First-principles data

With HSE, we obtain for rhombohedral MoNb4S10 (R3m, No. 160) a theoretical energy gap of 0.00 eV.
Calculations on trigonal Zn2Au2CaSr (P-3m1, No. 164) with r²SCAN yield a Vzz(Sr) of -4.34 ×10²¹ V/m², an electric field gradient asymmetry η at the strontium nucleus of 0.00, an absolute value of eQV_zz/h at the strontium nucleus of 32.0 MHz, a maximum strontium nuclear quadrupole resonance (NQR) frequency of 5.33 MHz, a Vzz(Ca) of -0.68 ×10²¹ V/m² and an electric field gradient asymmetry η at the calcium nucleus of 0.00.